Q: What does AM05 give for TaSiC2 (space group P3m1)?
A: The density of states within about 0.4 eV of the Fermi level is 0.283 states/eV per atom.

Q: What does PBEsol give for CoNi7Si3Ge (space group Pm)?
A: The density of states within about 0.4 eV of the Fermi level is 0.439 states/eV per atom.

Task: estimate the r²SCAN result for Na8InHg3Pb4 (space group P-6m2) (-1.5% isotropic strain within the (0001) plane).
Answer: density of states within about 0.4 eV of the Fermi level 0.253 states/eV per atom

Q: What does PBEsol give for W8CoNiSi2 (space group P422) (-4.5% (001) biaxial strain, out-of-plane dimension fixed)?
A: The density of states within about 0.4 eV of the Fermi level is 0.515 states/eV per atom, the energy relative to the unstrained cell is 150.9 meV/atom and the mean in-plane stress, positive in tension is -42.25 GPa.

Task: estimate the PBE result for Ti2Mo5CrN8 (space group P3m1) (+1% biaxial strain in the (0001) plane).
Answer: density of states within about 0.4 eV of the Fermi level 0.559 states/eV per atom, energy relative to the unstrained cell 3.615 meV/atom and mean in-plane stress, positive in tension 5.897 GPa

Task: estimate the r2SCAN+rVV10 result for Mo3TiS8 (space group P-6m2).
Answer: density of states within about 0.4 eV of the Fermi level 0.139 states/eV per atom

Q: What does r2SCAN+rVV10 give for Ga4N3P (space group P3m1) (remark: doubtful)?
A: The density of states within about 0.4 eV of the Fermi level is 0.277 states/eV per atom.

Task: estimate the PBEsol result for Ni10Zn3Si3 (space group Amm2) (-0.75% biaxial strain in the (010) plane).
Answer: density of states within about 0.4 eV of the Fermi level 0.496 states/eV per atom, energy relative to the unstrained cell 0.560 meV/atom and mean in-plane stress, positive in tension -1.054 GPa

Task: estimate the r²SCAN result for Ti3Rh5 (space group Pbam) (+2.25% shear deformation between [100] and [001]).
Answer: density of states within about 0.4 eV of the Fermi level 0.484 states/eV per atom, energy relative to the unstrained cell 2.333 meV/atom and shear stress 2.302 GPa

Q: What does vdW-DF-C09 give for Al3S4 (space group Fd-3m) (+3.38% shear deformation between [001] and [110])?
A: The density of states within about 0.4 eV of the Fermi level is 0.231 states/eV per atom, the energy relative to the unstrained cell is 1.826 meV/atom and the shear stress is 0.906 GPa.

Q: What does PBEsol give for Fe7Co5Ni2 (space group P2/m) (-2% uniaxial strain along [001])?
A: The density of states within about 0.4 eV of the Fermi level is 0.905 states/eV per atom, the spin polarisation near the Fermi level is -63.70 %, the largest spin moment on one atom is 2.677 μB, the energy relative to the unstrained cell is 1.013 meV/atom and the uniaxial stress, positive in tension is -1.448 GPa.

Q: What does PBE+D3(BJ) give for ordered ReSe0.75Te1.25 (space group Pm)?
A: The density of states within about 0.4 eV of the Fermi level is 0.507 states/eV per atom.

Q: What does r²SCAN give for Ta3Nb3V2N8 (space group P3m1) (-3% axial strain along [11-20] at fixed cross-section)?
A: The density of states within about 0.4 eV of the Fermi level is 0.093 states/eV per atom, the energy relative to the unstrained cell is 20.01 meV/atom and the uniaxial stress, positive in tension is -21.15 GPa.

Task: estimate the rVV10 result for PbSiCSn (space group P3m1).
Answer: density of states within about 0.4 eV of the Fermi level 0.371 states/eV per atom

Q: What does LDA give for TaSi5C6 (space group P3m1) (-2.4% isotropic strain within the (11-20) plane)?
A: The density of states within about 0.4 eV of the Fermi level is 0.181 states/eV per atom.

Task: estimate the GFN1-xTB (tight binding) result for Si7C3Ge4 (space group Imm2) (under an applied pressure of 2.5 GPa).
Answer: density of states within about 0.4 eV of the Fermi level 0.069 states/eV per atom

Task: estimate the r²SCAN result for CrNbAs2Cl2 (space group P-6m2).
Answer: density of states within about 0.4 eV of the Fermi level 0.293 states/eV per atom

Q: What does MS2 give for Ru2PtAg (space group P3m1)?
A: The density of states within about 0.4 eV of the Fermi level is 0.698 states/eV per atom.

Q: What does PBEsol give for Ba2YCu3O8 (space group P4/mmm) (+1.5% biaxial strain in the (100) plane)?
A: The density of states within about 0.4 eV of the Fermi level is 0.538 states/eV per atom, the energy relative to the unstrained cell is 2.932 meV/atom and the mean in-plane stress, positive in tension is 2.695 GPa.

Q: What does r²SCAN give for CaCdSn6S8 (space group P-42m) (cell parameters taken from CaCdZn6S8)?
A: The density of states within about 0.4 eV of the Fermi level is 0.437 states/eV per atom.

When MnPd (CuAuI type, P4/mmm) is measured, the ordered moment is 4.4 μB (for Mn, 298 K, neutron diffraction).
Task: estimate the PBEsol result for MnPd (space group C2/m).
Answer: density of states within about 0.4 eV of the Fermi level 0.738 states/eV per atom and largest spin moment on one atom 3.538 μB

Q: What does r²SCAN give for ZrMo2ReS8 (space group P3m1) (remark: doubtful)?
A: The density of states within about 0.4 eV of the Fermi level is 0.265 states/eV per atom.

Task: estimate the r²SCAN result for Mo3Si5C8 (space group P3m1) (+1.5% isotropic strain within the (0001) plane).
Answer: density of states within about 0.4 eV of the Fermi level 0.390 states/eV per atom, energy relative to the unstrained cell 7.152 meV/atom and mean in-plane stress, positive in tension 6.864 GPa

Q: What does LDA give for CoNi2B3 (space group C2/m)?
A: The density of states within about 0.4 eV of the Fermi level is 0.372 states/eV per atom.